[ωB97M-V//r2SCAN+rVV10] Ge(110):H, reaction Si2H6(g) + H* → Si2H5* + H2(g) (exchange with a surface group; the molecule's Si atom gives one of its own H atoms to the leaving group, and takes the surface's) at a surface Ge atom, surface supercell of 1.36 nm² (remark: not checked against measurements): adsorption energy of the reactant before it reacts (negative values mean binding) = -0.29 eV, reaction energy ΔE, separated reactants → separated products = -0.36 eV, energy of the adsorbed products relative to the separated reactants, before desorption = -0.39 eV, E_des of the gaseous product = 0.03 eV
[HSE06-D3(BJ)//r2SCAN+rVV10] fluorinated wurtzite ZnO (101̄0) surface with an F coverage of 11.9 nm⁻², ligand transfer F* + Zn(acac)2 → acac* + ZnF(acac), which hands acac to a top Zn atom (originally bonded to 4 F and 1 O), cell area 1.34 nm² (remark: not checked against measurements; the surface is metastable, as it has a lower form): ΔE_ads before reaction (negative if bound) = -1.50 eV, overall reaction energy, separated reactants to separated products = 0.14 eV, ΔE from separated reactants to adsorbed products, prior to desorption = -1.64 eV, desorption energy (E_des) of the gas-phase product = 1.78 eV, overall reaction energy for the lowest-energy surface structure found, separated reactants to separated products = -0.08 eV
[HSE06-D3(BJ)//r2SCAN+rVV10] α-AlF₃(011̄2) at its sixfold-coordinated site, ligand transfer F* + Zn(C2H5)2 → C2H5* + ZnF(C2H5), which hands C2H5 to a top Al atom (originally bonded to 6 F), cell area 1.92 nm² (remark: not checked against measurements): ΔE_ads before reaction (negative if bound) = -1.13 eV, overall reaction energy, separated reactants to separated products = 0.81 eV
[rev-vdW-DF2//r2SCAN+rVV10] Si(110), with one H on each top Si atom, etch step (*Si)(*SiH)2SiH + NF2(g) → (*Si)(*SiH)2Si• + NHF2(g) (NF2• taking H), 1.25 nm² cell (remark: not checked against measurements): ΔE_ads prior to reaction (< 0 when bound) = -0.11 eV, overall reaction energy (isolated reactants to isolated products) = 0.14 eV, reaction energy before product desorption (relative to isolated reactants) = -0.11 eV, desorption energy of the gas-phase product = 0.25 eV
[HSE06-D3(BJ)//r2SCAN+rVV10] sixfold-coordinated site on GaF₃(011̄2), ligand transfer F* + SiCl2(CH3)2 → Cl* + SiFCl(CH3)2, which hands Cl to a top Ga atom (originally bonded to 6 F), cell area 2.01 nm² (remark: not checked against measurements): ΔE_ads before reaction (negative if bound) = -0.99 eV, overall reaction energy, separated reactants to separated products = -0.68 eV, ΔE from separated reactants to adsorbed products, prior to desorption = -1.83 eV, desorption energy (E_des) of the gas-phase product = 1.14 eV
[HSE06-D3(BJ)//r2SCAN+rVV10] amorphous-state HfF₄, ligand transfer F* + Al(C2H5)3 → C2H5* + AlF(C2H5)2, which hands C2H5 to a top Hf atom (originally bonded to 6 F), cell area 1.39 nm² (remark: not checked against measurements; one site of one small amorphous model): ΔE_ads before reaction (negative if bound) = -1.44 eV, overall reaction energy, separated reactants to separated products = 0.14 eV, ΔE from separated reactants to adsorbed products, prior to desorption = -1.85 eV, desorption energy (E_des) of the gas-phase product = 1.99 eV
[ωB97M-V//r2SCAN+rVV10] OH-terminated α-cristobalite SiO₂(101), 4.9 single SiOH/nm², reaction O-H* + Mn(iPr-amd)2 → O-Mn(iPr-amd)* + HiPr-amd (first ligand exchange; iPr-amd = N,N'-diisopropylacetamidinato), surface supercell of 1.63 nm² (remark: not checked against measurements): adsorption energy of the reactant before it reacts (negative values mean binding) = -1.33 eV
[ωB97M-V//r2SCAN+rVV10] (0001) surface of AlN, hydrogen-terminated away from the reaction site, reaction Al(CH3)3(g) + NH2* → NH(Al(CH3)2)* + CH4(g) (exchange with a surface group; the two bonds swap partners) at a surface Al atom, three-quarters of the surface atoms H-terminated, an adjacent Al among them, A = 1.00 nm² per cell (remark: not checked against measurements; the surface rearranged as it relaxed): adsorption energy of the reactant before it reacts (negative values mean binding) = -1.80 eV
[HSE06-D3(BJ)//r2SCAN+rVV10] chlorinated α-Al₂O₃(0001) with 5.1 terminal Cl/nm² and 5.1 bridging OH/nm², reaction O-H* + Hf(NEtMe)4 → O-Hf(NEtMe)3* + HNEtMe (first ligand exchange), surface supercell of 1.37 nm² (remark: not checked against measurements): adsorption energy of the reactant before it reacts (negative values mean binding) = -0.70 eV, energy of the separated products relative to the separated reactants, at the best site found = -1.35 eV
[RPBE//r2SCAN+rVV10] amorphous Si3N4 with 4.3 NH2 and 4.3 NH per nm², etch step (*N)2(*NH)Si(OH) + H2O(g) → (*N)2Si(OH)2···*NH2 (H2O adding across the Si-N back bond (to *NH)), at the Si that starts bonded to O at 1.64, N at 1.71, N at 1.79 and N at 1.86 Å, 1.16 nm² cell (remark: not checked against measurements; one patch of a glass that a learned potential made; one site of one small amorphous model; the surface is metastable, as it has a lower form): ΔE_ads prior to reaction (< 0 when bound) = -0.24 eV
[rev-vdW-DF2//r2SCAN+rVV10] adsorbate-free InSb(110), reaction Si2H6(g) → SiH3* + SiH3* (dissociative adsorption; SiH3 goes to the In atom and SiH3 to the Sb atom) at two bonded surface atoms (bare In and bare Sb), surface supercell of 1.80 nm² (remark: not checked against measurements): adsorption energy of the reactant before it reacts (negative values mean binding) = -0.45 eV, overall reaction energy, from the separated reactants to the product = -0.55 eV
[r2SCAN+rVV10] clean GaN(10-10), reaction AlCl3(g) → AlCl2* + Cl* (dissociative adsorption; AlCl2 goes to the N atom and Cl to the Ga atom) at two top atoms that face each other across a trough (bare Ga and bare N), 1.32 nm² cell (remark: not checked against measurements): adsorption energy of the reactant before it reacts (negative values mean binding) = -3.42 eV, overall reaction energy, from the separated reactants to the product = -3.27 eV
[r2SCAN+rVV10] bare Co(0001), reaction SiMe3(NMe2) → SiMe3* + NMe2* (dissociative adsorption), 0.84 nm² cell (remark: not checked against measurements): adsorption energy of the reactant before it reacts (negative values mean binding) = -1.08 eV, overall reaction energy, from the separated reactants to the product = -1.18 eV
[HSE06-D3(BJ)//r2SCAN+rVV10] clean InN(0001̄)-(2×2) surface with In adatoms, reaction NH3(g) → NH2* + H* (dissociative adsorption; NH2 goes to the In adatom and H to the N rest atom) at an adatom and the nearest rest atom (bare In and bare N), surface supercell of 1.30 nm² (remark: not checked against measurements): adsorption energy of the reactant before it reacts (negative values mean binding) = -1.20 eV, overall reaction energy, from the separated reactants to the product = -2.66 eV
[HSE06-D3(BJ)//r2SCAN+rVV10] amorphous Si2N2O with 1.7 NH2, 3.4 OH and 3.4 NH per nm², etch step (*O)SiF3 + H2O(g) → *OH + SiF3(OH)(g) (H2O breaking the last Si-O back bond; once the site has reacted with 2 HF; the site also has a dative bond to *NH2), at the Si that starts bonded to F at 1.64, F at 1.64, F at 1.67, N at 1.74 and O at 1.77 Å, whose 1.77 Å bond breaks, 1.18 nm² cell (remark: not checked against measurements; one patch of a glass that a learned potential made; one site of one small amorphous model; the reference surface relaxed to a lower form; the surface is metastable, as it has a lower form): ΔE_ads prior to reaction (< 0 when bound) = -0.53 eV, ΔEr for the most favorable site identified (isolated reactants → isolated products) = 0.04 eV
[RPBE//r2SCAN+rVV10] (2×1) Si₀.₅Ge₀.₅(100) with one hydrogen atom chemisorbed on each atom of the surface dimers, etch step (*Ge)2(*SiH)Ge• + HCl(g) → (*Ge)2(*SiH)GeCl + H(g) (the dangling bond taking Cl from HCl), in-plane cell area of 1.22 nm² (remark: not checked against measurements; one random arrangement of the alloy): ΔE_ads prior to reaction (< 0 when bound) = 0.08 eV, overall reaction energy (isolated reactants to isolated products) = 1.04 eV, reaction energy before product desorption (relative to isolated reactants) = 1.08 eV, desorption energy of the gas-phase product = -0.04 eV